## bare Cu(111), tetrakis(dimethylamido)hafnium adsorbed on a full inhibitor layer of 1,3-diisopropylimidazol-2-ylidene (bound by IiPr → IiPr*; 1.3 per nm²), 1.48 nm² cell, gas at 10 Pa
transition-state theory on optB88-vdW//r2SCAN+rVV10 results
remark: not checked against measurements; with estimated vibrations
log10 of the equilibrium fractional coverage by the intact molecule, ignoring reactions (250 °C): -5.1

## non-crystalline HfO$_2$ with 6.7 surface OH groups per square nanometer, reaction C6H9* + H2O → BuCCH + OH* at a full inhibitor layer of 1-hexyne (bound by BuCCH + OH* → C6H9* + H2O; 5.0 per nm²), 1.19 nm² supercell, gas pressure 10 Pa
transition-state theory on rev-vdW-DF2//r2SCAN+rVV10 results
remark: r2SCAN+rVV10 missed its lab check on layers' densities and losses; one patch of a glass that a learned potential made; other bonds change too; the reference surface relaxed to a lower form
Arrhenius activation energy of the reaction from the adsorbed state (250 °C): 0.51 eV
log10 of the rate constant of the reaction from the adsorbed state in s⁻¹ (250 °C): 8.4
log10 of the reverse rate constant in s⁻¹ (250 °C): 4.6
log10 of the reaction probability per collision (250 °C): -1.5

## clean TiN(100), reaction 2 C8H17S* → C16H34S* + S* at a full inhibitor layer of 1-octanethiol (bound by OctSH → C8H17S* + ½ H2; 5.6 per nm²), surface cell area 1.78 nm²
transition-state theory on rev-vdW-DF2//r2SCAN+rVV10 results
remark: r2SCAN+rVV10 missed its lab check on layers' densities and losses; a higher saddle may lie on the way; other bonds change too; the products may lie far above their lowest places; with estimated vibrations
log10 of the reverse rate constant in s⁻¹ (250 °C): 3.4

## Ru(0001) with 1 ML of H in fcc hollow sites, reaction Ru(tmm)(CO)3 → C7H5O3Ru* + H* (by C-H scission; Ru(tmm)(CO)3 = tricarbonyl(trimethylenemethane)ruthenium), surface cell area 1.01 nm²
RPBE//r2SCAN+rVV10 results
remark: r2SCAN+rVV10 missed its lab check on barriers
activation barrier (from the adsorbed state): 2.60 eV
transition-state energy (relative to the separated reactants): 2.89 eV

## methylated a-SiO$_2$ representing SiOCH, with surface densities of 2.8 nm⁻² for Si-CH$_3$ and 1.4 nm⁻² for OH, reaction O-H* + AlH3(NMe3) → O-AlH2(NMe3)* + H2 (AlH3(NMe3) = trihydrido(trimethylamine)aluminium) at a full inhibitor layer of (dimethylamino)trimethylsilane (bound by SiMe3(NMe2) + H* → SiC3H9* + C2H7N; 0.7 per nm²), surface cell area 1.45 nm²
ωB97M-V//r2SCAN+rVV10 results
remark: not checked against measurements; one patch of a glass that a learned potential made; the slab may have a lower form
transition-state energy (relative to the separated reactants): 0.96 eV
activation barrier (from the adsorbed state): 1.55 eV
shift of the transition-state energy by the inhibitor (inhibited less uninhibited surface, each at its best site): 1.15 eV
reaction energy (from the separated reactants to the adsorbed products): -0.23 eV
reaction energy (from the separated reactants to the separated products): -0.30 eV

## β-Si3N4(0001) with 6.0 Si-H and 6.0 NH per nm², reaction N-H* + Ru(dmbd)(CO)3 → N-Ru(CO)3(dmbd·H)* (Ru(dmbd)(CO)3 = tricarbonyl(2,3-dimethylbutadiene)ruthenium), 1.50 nm² cell
HSE06-D3(BJ)//r2SCAN+rVV10 results
remark: r2SCAN+rVV10 missed its lab check on barriers; a lower path may exist
activation barrier (from the adsorbed state): 3.13 eV
transition-state energy (relative to the separated reactants): 2.40 eV

## clean W(110), reaction [C6H5N]H* + MoOCl4 → [C6H5N]MoCl4(OH)* at a full inhibitor layer of aniline (bound by aniline → C6H6N* + ½ H2; 2.7 per nm²), surface cell area 1.48 nm²
rev-vdW-DF2//r2SCAN+rVV10 results
remark: not checked against measurements
transition-state energy (relative to the separated reactants): -1.82 eV
activation barrier (from the adsorbed state): 0.98 eV
reaction energy (from the separated reactants to the adsorbed products): -2.10 eV

## hydroxylated m-ZrO$_2$($\bar{1}$11) with 4.5 bridging OH/nm², reaction Ru(tmm)(CO)3 → Ru(tmm)(CO)2* + CO (Ru(tmm)(CO)3 = tricarbonyl(trimethylenemethane)ruthenium) at a full inhibitor layer of ethanol (bound by EtOH + OH* → C2H5O* + H2O; 4.5 per nm²), surface cell area 1.33 nm²
HSE06-D3(BJ)//r2SCAN+rVV10 results
remark: not checked against measurements; a higher saddle may lie on the way; from a constrained structure, not a true saddle; the constraint may raise the top
transition-state energy (relative to the separated reactants): 2.78 eV
activation barrier (from the adsorbed state): 3.35 eV
shift of the transition-state energy by the inhibitor (inhibited less uninhibited surface, each at its best site): 2.07 eV

## disordered RuO$_2$ adlayer on Ru(0001) with surface OH coverage of 3.8 per nm² (model of native RuOx on Ru), MoCl5 adsorbed on a full inhibitor layer of aniline (bound by aniline + OH* → C6H6N* + H2O; 3.8 per nm²), less one molecule per cell,, surface cell area 1.57 nm²
r2SCAN+rVV10 results
remark: not checked against measurements; one patch of a glass that a learned potential made
molecular adsorption energy (negative if bound): -1.62 eV

## bare cubic TaN(100), distorted, MoO2Cl2 adsorbed on a full inhibitor layer of (dimethylamino)trimethylsilane (bound by SiMe3(NMe2) → SiC5H14N* + ½ H2; 1.9 per nm²), 1.54 nm² cell
r2SCAN+rVV10 results
remark: its electronic state is in doubt; the ideal slab's distortion is peculiar to this cell
shortest distance from the molecule's Cl to the surface's Ta: 2.44 Å
shortest distance from the molecule's O to the surface's Ta: 1.89 Å
height of the precursor's Mo above the undisturbed layer's top heavy atom: -3.0 Å
net Bader charge of the adsorbed molecule: -1.95 e